First-principles data

With HSE06+SOC, we obtain for conduction electrons in ordered Hf0.25Zr0.75O2 (space group P-1) a thermoelectric power (TEP) at room temperature with doping of 1e+18 per cubic centimetre of -595 μV/K, a thermoelectric power (TEP) at room temperature with doping of 1e+19 per cubic centimetre of -397 μV/K, a thermoelectric power (TEP) at room temperature with doping of 1e+20 per cubic centimetre of -208 μV/K and a thermoelectric power (TEP) at room temperature with doping of 1e+21 per cubic centimetre of -62 μV/K. Calculations on holes in PbC10N2H8Br2 (space group C2/m) with r2SCAN+SOC yield a thermoelectric power (TEP) at room temperature with doping of 1e+18 per cubic centimetre of 687 μV/K, a thermoelectric power (TEP) at room temperature with doping of 1e+19 per cubic centimetre of 489 μV/K, a thermoelectric power (TEP) at room temperature with doping of 1e+20 per cubic centimetre of 292 μV/K and a thermoelectric power (TEP) at room temperature with doping of 1e+21 per cubic centimetre of 105 μV/K. Calculations on p-type carriers in pseudowollastonite-type SrGeO3 (space group C2/c) with r2SCAN+SOC yield a thermoelectric power (TEP) at room temperature with doping of 1e+18 per cubic centimetre of 707 μV/K, a thermoelectric power (TEP) at room temperature with doping of 1e+19 per cubic centimetre of 509 μV/K, a thermoelectric power (TEP) at room temperature with doping of 1e+20 per cubic centimetre of 312 μV/K and a thermoelectric power (TEP) at room temperature with doping of 1e+21 per cubic centimetre of 126 μV/K. With r2SCAN+SOC, we obtain for electrons in Cu3VTeS3 (space group R3m) (remark: The undoped crystal's own electrons and holes change the coefficient by 10 μV/K or more up to 10¹⁸ per cm³ at 600 K and up to 10¹⁹ at 900 K, and the second set's often at heavier doping and lower temperature too. Those values, of which some even have their sign reversed, hang on the gap, and on giving electrons and holes the same relaxation time. r2SCAN usually makes a gap too narrow. HSE06 gives these bands a gap of 1.56 eV) a thermoelectric power (TEP) at room temperature with doping of 1e+18 per cubic centimetre of -681 μV/K, a thermoelectric power (TEP) at room temperature with doping of 1e+19 per cubic centimetre of -483 μV/K, a thermoelectric power (TEP) at room temperature with doping of 1e+20 per cubic centimetre of -289 μV/K and a thermoelectric power (TEP) at room temperature with doping of 1e+21 per cubic centimetre of -120 μV/K. With HSE06+SOC, we obtain for p-type carriers in ordered Sr0.2Ca0.8O (space group C2/m) a thermoelectric power (TEP) at room temperature with doping of 1e+18 per cubic centimetre of 638 μV/K, a thermoelectric power (TEP) at room temperature with doping of 1e+19 per cubic centimetre of 441 μV/K, a thermoelectric power (TEP) at room temperature with doping of 1e+20 per cubic centimetre of 254 μV/K and a thermoelectric power (TEP) at room temperature with doping of 1e+21 per cubic centimetre of 106 μV/K. With r2SCAN+SOC, we obtain for conduction electrons in D023 Pd3In (remark: The undoped crystal's own electrons and holes change the coefficient by 10 μV/K or more up to 10²¹ per cm³ at 300 K, up to 10²¹ at 600 K and up to 10²¹ at 900 K, and the second set's often at heavier doping and lower temperature too. Those values, of which some even have their sign reversed, hang on the overlap, and on giving electrons and holes the same relaxation time) a thermoelectric power (TEP) at room temperature with doping of 1e+18 per cubic centimetre of 5 μV/K, a thermoelectric power (TEP) at room temperature with doping of 1e+19 per cubic centimetre of 5 μV/K, a thermoelectric power (TEP) at room temperature with doping of 1e+20 per cubic centimetre of 5 μV/K and a thermoelectric power (TEP) at room temperature with doping of 1e+21 per cubic centimetre of -1 μV/K. Calculations on electrons in Cu2MgSiS4 (space group I-42m) with r2SCAN+SOC yield a thermoelectric power (TEP) at room temperature with doping of 1e+18 per cubic centimetre of -333 μV/K, a thermoelectric power (TEP) at room temperature with doping of 1e+19 per cubic centimetre of -152 μV/K, a thermoelectric power (TEP) at room temperature with doping of 1e+20 per cubic centimetre of -56 μV/K and a thermoelectric power (TEP) at room temperature with doping of 1e+21 per cubic centimetre of -65 μV/K. With r2SCAN+SOC, we obtain for p-type carriers in Bi3O5 (space group P-1) (remark: The undoped crystal's own electrons and holes change the coefficient by 10 μV/K or more up to 10¹⁸ per cm³ at 900 K, and the second set's often at heavier doping and lower temperature too. Those values hang on the gap, and on giving electrons and holes the same relaxation time. r2SCAN usually makes a gap too narrow. HSE06 gives these bands a gap of 2.10 eV) a thermoelectric power (TEP) at room temperature with doping of 1e+18 per cubic centimetre of 672 μV/K, a thermoelectric power (TEP) at room temperature with doping of 1e+19 per cubic centimetre of 474 μV/K, a thermoelectric power (TEP) at room temperature with doping of 1e+20 per cubic centimetre of 278 μV/K and a thermoelectric power (TEP) at room temperature with doping of 1e+21 per cubic centimetre of 97 μV/K.